Ba3TaNbCrO9 in P3m1 was studied in SevenNet-0 (machine-learned potential), where its highest zone-centre vibration of the computed cell equals 696.1 cm⁻¹.
Within MS1, N on the P site (site 1 of 2) in Sc4P3Te in P6_3/mmc (1 in 18) (remark: doubtful: it includes the strain energy of another functional's geometry) is found to have a substitution energy of 0.91 eV.